Simulation summary

CuBiTe [#15], at the lattice parameters of AuBiTe | r2SCAN (remark: doubtful: two programs disagree under PBEsol) | average distance from the Cu site to its 6 nearest neighbors: 2.927 angstrom
CuSnZn$_{2}$O$_{4}$ [#10] | r2SCAN | average distance from the Cu site to its 6 nearest neighbors: 2.730 angstrom
CuV$_{2}$Se$_{4}$ [#12] | r2SCAN | average distance from the Cu site to its 6 nearest neighbors: 2.580 angstrom
Ta6CuC3S6 [C2/m] | PBEsol | average distance from the Cu site to its 6 nearest neighbors: 2.424 angstrom
CuMoO$_{4}$ [#13] | r2SCAN | average distance from the Cu site to its 6 nearest neighbors: 2.080 angstrom